1. I4/mcm Hf2Si(101) on P63mc AlN(11-20), fit 2: r2SCAN+rVV10 with HSE06 band edges (remark: this method failed a lab check: a barrier's change between two metals on one substrate) electron barrier 2.39 eV, hole barrier 3.25 eV
2. L12 Ni3Si(111)/hexagonal BN(0001): r2SCAN+rVV10 with HSE06 band edges (remark: this method failed a lab check: a barrier's change between two metals on one substrate) electron barrier 2.09 eV, hole barrier 3.43 eV
3. cubic LaB6(111)/cubic BaF2(111): r2SCAN+rVV10 with HSE06 band edges (remark: this method failed a lab check: a barrier's change between two metals on one substrate) electron barrier 2.86 eV, hole barrier 5.98 eV
4. NiTe2–1L TiS3 interface: r2SCAN+rVV10 with HSE06 band edges (remark: this method failed a lab check: a barrier's change between two contacts, against spectra) electron barrier 0.308 eV, hole barrier 0.808 eV
5. In2AsP(001)/Au interface: r2SCAN with HSE06 band edges (remark: this method failed a lab check: a barrier's change between two contacts on one III–V crystal; this method failed a lab check: a barrier's change between two nitrides or other such compounds on Si or Ge) electron barrier 0.0593 eV, hole barrier 0.691 eV
6. LaGe on Ge(001): r2SCAN with HSE06 band edges electron barrier 0.412 eV, hole barrier 0.240 eV
7. IrO2 on Si(110): r2SCAN with HSE06 band edges (remark: this method failed a lab check: a barrier's change between two nitrides or other such compounds on Si or Ge) electron barrier 0.360 eV, hole barrier 0.759 eV
8. IrTe2–1L PtSe2 interface: r2SCAN+rVV10 with HSE06 band edges (remark: this method failed a lab check: a barrier's change between two contacts, against spectra) electron barrier 0.792 eV, hole barrier 0.950 eV
9. fcc Au(111)/hexagonal MoSe2(0001): r2SCAN+rVV10 with HSE06 band edges (remark: this method failed a lab check: a barrier's change between two metals on one substrate) electron barrier 0.605 eV, hole barrier 0.796 eV
10. monolayer SnS2 on Ag(110): r2SCAN+rVV10 with HSE06 band edges (remark: this method failed a lab check: a barrier's change between two contacts, against spectra) electron barrier 0.131 eV, hole barrier 2.33 eV
11. I41md NbP(001) on Fd-3m Si(111): r2SCAN+rVV10 with HSE06 band edges (remark: this method failed a lab check: a barrier's change between two metals on one substrate) electron barrier 0.244 eV, hole barrier 0.872 eV
12. delafossite PtCoO2(0001)/cubic ZnS(111)B, lattice match 2: r2SCAN+rVV10 with HSE06 band edges (remark: this method failed a lab check: a barrier's change between two metals on one substrate) electron barrier 1.32 eV, hole barrier 2.09 eV
13. bcc V(111)/trigonal MgI2(0001): r2SCAN+rVV10 with HSE06 band edges (remark: this method failed a lab check: a barrier's change between two metals on one substrate) electron barrier 0.471 eV, hole barrier 3.67 eV
14. fcc Pt(111)/rhombohedral La4Ti3O12(0001): r2SCAN+rVV10 with HSE06 band edges (remark: this method failed a lab check: a barrier's change between two metals on one substrate) electron barrier 1.36 eV, hole barrier 3.14 eV
15. InGaAs2(001)/RhSi interface: r2SCAN with HSE06 band edges (remark: this method failed a lab check: a barrier's change between two contacts on one III–V crystal; this method failed a lab check: a barrier's change between two nitrides or other such compounds on Si or Ge) electron barrier -0.122 eV, hole barrier 0.641 eV
16. cubic YMg(110)/cubic ZnS(110): r2SCAN+rVV10 with HSE06 band edges (remark: this method failed a lab check: a barrier's change between two metals on one substrate) electron barrier 0.792 eV, hole barrier 2.61 eV
17. Fddd TiSi2(111) on P42/mnm MgSb2O6(100): r2SCAN+rVV10 with HSE06 band edges (remark: this method failed a lab check: a barrier's change between two metals on one substrate) electron barrier -0.238 eV, hole barrier 3.51 eV
18. tetragonal Mo2B(211)/cubic Ge(100), lattice match 2: r2SCAN+rVV10 with HSE06 band edges (remark: this method failed a lab check: a barrier's change between two metals on one substrate) electron barrier 0.627 eV, hole barrier 0.0441 eV
19. Fd-3m TiW(110) [bcc (110)] on F-43m ZnS(110): r2SCAN+rVV10 with HSE06 band edges (remark: this method failed a lab check: a barrier's change between two metals on one substrate) electron barrier 0.751 eV, hole barrier 2.65 eV
20. tetragonal MnIr(112)/cubic ZnS(110): r2SCAN+rVV10 with HSE06 band edges (remark: this method failed a lab check: a barrier's change between two metals on one substrate) electron barrier 1.63 eV, hole barrier 1.78 eV
21. CsCl-type PrCd(100)/rock-salt LiF(100): r2SCAN+rVV10 with HSE06 band edges (remark: this method failed a lab check: a barrier's change between two metals on one substrate; 4f levels left out) electron barrier 3.56 eV, hole barrier 8.29 eV
22. rutile RuO2(100)/hexagonal CuScO2(10-10): r2SCAN+rVV10 with HSE06 band edges (remark: this method failed a lab check: a barrier's change between two metals on one substrate) electron barrier 2.78 eV, hole barrier 0.871 eV
23. Sc3Si5 on GaP(001): r2SCAN with HSE06 band edges (remark: this method failed a lab check: a barrier's change between two contacts on one III–V crystal; this method failed a lab check: a barrier's change between two nitrides or other such compounds on Si or Ge) electron barrier 0.946 eV, hole barrier 1.29 eV
24. hexagonal Ti(0001)/tetragonal ZrO2(001): r2SCAN+rVV10 with HSE06 band edges (remark: this method failed a lab check: a barrier's change between two metals on one substrate) electron barrier 0.633 eV, hole barrier 5.06 eV